Computed values

According to HSE06 (relaxed in HSE06), interstitial H in amorphous InGaZnO4 of low density (5.24 g/cm³) (168-atom sample no. 2) (remark: a learned potential made the glass; the activation energy is too high, to judge by measurements) has a long-range migration barrier from the deepest site (charge +1) of 1.14 eV.